As1 Ga1 In1 P1 (P3m1), uniaxial strain ε = +1.5% along [0001] by PET-OMAD-S (machine-learned potential) (remark: without LO-TO splitting) -> highest phonon wavenumber at q = 0 (without LO–TO splitting) 324 cm^-1
tin aluminum tantalum oxide Sn2AlTaO6 (P4/mmm) by SevenNet-l3i5 (machine-learned potential) (remark: without LO-TO splitting) -> highest phonon wavenumber at q = 0 (without LO–TO splitting) 721 cm^-1